A (001) film of Rh2B (about 8 Å thick, with Pd for the outermost Rh) was studied in HSE06, where its computed energy band gap equals 0.00 eV.

Within r²SCAN, orthorhombic Al1 Au1 Sr1 (space group Pnma) is found to have a computed energy band gap of 0.00 eV.

Within HSE06, the (110) face of tetragonal Cr1 Mn4 Nb5 (space group P4/mmm) (slab thickness = 6.4 Å) is found to have a computed energy band gap of 0.00 eV.

Within HSE12, the (100) face of orthorhombic Hg2 Mg1 S3 (space group Cmc2₁) (slab thickness = 18.4 Å) is found to have a computed energy band gap of 2.42 eV.